Compound, Space group, Theory, Remark, Mixing energy relative to S and Se in the Pm-3m structure [meV per atom]
SeS, P4/mmm, AM05, doubtful: the cell and its end members may not have kept one structure, 15.79